DFT results

Task: estimate the DFT (PBEsol) result for zirconium (Zr) (P6₃/mmc) (in shear on (0001) along [2-1-10], other stresses relaxed) (remark: the same calculation in r2SCAN missed its lab check).
Answer: ideal shear strength τ_max (first peak of true stress vs. strain) 2.37 GPa

Q: What does DFT (PBEsol) give for tantalum disilicide (TaSi₂) (P6₂22) (C40 structure, in shear on (0001) along [-12-10], other stresses relaxed) (remark: the same calculation in r2SCAN missed its lab check)?
A: The ideal shear strength τ_max (first peak of true stress vs. strain) is 20.9 GPa.

Q: What does DFT (PBEsol) give for zirconium trialuminide (ZrAl₃) (I4/mmm) (D023 structure, in shear on (010) along [100], other stresses relaxed) (remark: the same calculation in r2SCAN missed its lab check)?
A: The ideal shear strength τ_max (first peak of true stress vs. strain) is 17.2 GPa.

Q: What does r2SCAN meta-GGA give for cobalt disilicide (CoSi₂) (Fm3̄m) (fluorite-type structure, in shear on (110) along [1-10], other stresses relaxed) (remark: this method missed its lab check; in r2SCAN an instability sets in before the peak)?
A: The ideal shear strength τ_max (first peak of true stress vs. strain) is 29.0 GPa and the τ_ideal/G is 0.560.

Task: estimate the RPBE result for trimolybdenum silicide (Mo₃Si) (Pm3̄n) (Cr3Si-type structure, in shear on (011) along [100], other stresses relaxed) (remark: the same calculation in r2SCAN missed its lab check; in r2SCAN an instability sets in before the peak).
Answer: ideal shear strength τ_max (first peak of true stress vs. strain) 21.1 GPa

Q: What does DFT (PBEsol) give for cadmium(II) sulfide (CdS) (F4̄3m) (in shear on (111) along [11-2], other stresses relaxed) (remark: the same calculation in r2SCAN missed its lab check; another distortion may set in much earlier)?
A: The ideal shear strength τ_max (first peak of true stress vs. strain) is 2.23 GPa.

Q: What does RPBE give for cadmium(II) selenide (CdSe) (P6₃mc) (wurtzite structure, in shear on (0001) along [1-100], other stresses relaxed) (remark: the same calculation in r2SCAN missed its lab check)?
A: The ideal shear strength τ_max (first peak of true stress vs. strain) is 2.62 GPa.

Task: estimate the DFT (PBEsol) result for an ordered alloy with Al on 1 of 8 Ga sites in GaAs (F-43m) (neutral Ga7AlAs8 cell of symmetry F-43m, in shear on (111) along [11-2], other stresses relaxed) (remark: not checked against measurements; another distortion may set in much earlier; earlier instabilities weren't tested).
Answer: ideal shear strength τ_max (first peak of true stress vs. strain) 5.00 GPa, engineering shear strain γ at the ideal shear strength 28 % and Δτ_ideal/τ_ideal(pure host) -0.8 %

Task: estimate the HSE06 on r²SCAN geometries result for an ordered alloy formed by replacing 1 out of every 6 Ga atoms with Sc in gallium mononitride (GaN) (P6₃mc) (wurtzite structure, neutral Ga5ScN6 cell of symmetry P31m, in shear on (10-10) along [-12-10], other stresses relaxed) (remark: not checked against measurements; earlier instabilities weren't tested).
Answer: ideal shear strength τ_max (estimated at the strain where the r2SCAN stress peaks) 15.0 GPa

Task: estimate the RPBE result for elemental iron (Fe) (Im3̄m) (in shear on (123) along [11-1], other stresses relaxed) (remark: the same calculation in PBEsol missed its lab check; functionals differ widely for this metal).
Answer: ideal shear strength τ_max (first peak of true stress vs. strain) 8.49 GPa

Task: estimate the RPBE result for indium monoantimonide (InSb) (F4̄3m) (in shear on (111) along [1-10], other stresses relaxed) (remark: the same calculation in r2SCAN missed its lab check).
Answer: ideal shear strength τ_max (first peak of true stress vs. strain) 2.86 GPa

Q: What does r2SCAN meta-GGA give for FeAl (Pm-3m) (in shear on (110) along [001], other stresses relaxed) (remark: this method missed its lab check; a lower, probably false magnetic state was set aside; run without spin, though a magnetic state lies lower at the highest stress; in r2SCAN an instability sets in before the peak)?
A: The ideal shear strength τ_max (first peak of true stress vs. strain) is 24.1 GPa and the τ_ideal/G is 0.148.